Q: What does PBE+D3(BJ) give for P substituting for Te (6-fold site) in pilsenite (Bi4Te3) (8.33% P) (remark: doubtful)?
A: The unit cell dimension c is 41.43 Å.